Calculated properties

| compound | case | theory | remark | fundamental frequency in the Morse oscillator model [1/cm] |
|---|---|---|---|---|
| hydroxylated (101) face of α-cristobalite SiO₂ with 4.9 OH nm⁻² present as single silanols | band of the O-H stretch of weakly hydrogen-bonded OH bonded to Hf and Si (one mode per cell) at the reacting site after the step Hf-O-H* + AlMe3 → Hf-O-AlMe2* + CH4 (earlier: HfCl4 binds at O-H and loses Cl as HCl, then H2O replaces the grafted group's Cl with OH, releasing HCl (three times)), 1.6 nm² per periodic cell | r²SCAN+rVV10 | such values missed their lab check in r2SCAN+rVV10; the product may have lower forms; rough for a hydrogen-bonded group | 3439 |
| hydroxyl-terminated α-Al₂O₃(0001) (15.3 μ-OH/nm²) | band of the O-H stretch of hydrogen-bonded OH bonded to two Al (the lower in wavenumber of 2 such; one mode per cell) at the reacting site after the step O-SiMe3* + AlMe3 → O-AlMe2* + SiMe4 (earlier: SiMe3(NMe2) binds at O-H and loses NMe2 as HNMe2), 1.4 nm² per periodic cell | r²SCAN+rVV10 | such values missed their lab check in r2SCAN+rVV10; the product may have lower forms; rough for a hydrogen-bonded group | 3384 |
| β-Si₃N₄(0001) with 6.0 NH₂/nm² and 6.0 NH/nm² | band of the N-H stretch of hydrogen-bonded NH2 bonded to Hf and Si (one mode per cell) at the reacting site after the step N-H* + HfI4 → N-HfI3* + HI, 1.5 nm² per periodic cell | r²SCAN+rVV10 | such values missed their lab check in r2SCAN+rVV10; the product may have lower forms; rough for a hydrogen-bonded group | 3018 |
| amorphous InGaZnO4 with 6.9 OH per nm² | band of the O-H stretch of weakly hydrogen-bonded OH bonded to Ga (one mode per cell) at the reacting site before the step O-H* + MoO2Cl2 → O-MoO2Cl* + HCl, 1.2 nm² cell | r²SCAN+rVV10 | such values missed their lab check in r2SCAN+rVV10; one small patch, and a learned potential made the glass; rough for a hydrogen-bonded group | 3491 |